Calculated properties

LuAgO (space group No. 129); PBEsol; formation energy: -2.02 eV per atom
In$_3$NAs$_2$ (space group No. 156), +1.5% uniaxial strain along [0001]; PBEsol; density of states within about 0.2 eV of the Fermi level: 0.143 states/eV per atom; energy relative to the unstrained cell: 1.695 meV/atom; uniaxial stress, positive in tension: 1.593 GPa
Zn6HgSe3Te4 (space group R3m); PBEsol; volume: 26.4 Å³ per atom
ordered Sc$_{0.5}$Al$_{0.5}$N (space group No. 160), +3% uniaxial strain along [0001], other dimensions held; PET-MAD-S 1.6 (machine-learned potential); energy relative to the unstrained cell: 11.68 meV/atom; uniaxial stress, positive in tension: 9.938 GPa
FeZnSn2O6 (space group R3); r²SCAN; formation energy: -1.62 eV per atom
FeSc$_3$N (space group No. 221); WC; theoretical band gap: 0.00 eV
CuHg2InTe4 (space group Cm), +1.2% biaxial strain in the (010) plane; MACE-MPA-0 (machine-learned potential); energy relative to the unstrained cell: 1.817 meV/atom; mean in-plane stress, positive in tension: 0.713 GPa
SrMg3SnN4 (space group Cm), +1.5% biaxial strain in the (001) plane; SevenNet-0 (machine-learned potential) (remark: without LO-TO splitting); highest zone-center phonon frequency: 623 cm⁻¹
ZrIrSi (space group No. 62); PBEsol (remark: doubtful: the average over energy may be far from the value at the Fermi level itself, and can even change the other way); density of states within about 0.4 eV of the Fermi level: 0.532 states/eV per atom
GaAl5PAs5 (space group P3m1); r²SCAN (remark: without LO-TO splitting); highest zone-center phonon frequency: 443 cm⁻¹
MgTaIr$_2$ (space group No. 47); HSE03+SOC; volume: 15.5 Å³ per atom
SrCaN4 (space group C2), -1% uniaxial strain along [010]; HSE06; volume: 14.1 Å³ per atom